With r2SCAN-L, we obtain for a neutral S vacancy defect (Vac_S) (site 1 of 2) in Cd5S3Se2 (Immm) (30-atom simulation cell, with respect to the elemental phases) (remark: doubtful: it includes the strain energy of another functional's geometry) an E_form of 2.71 eV.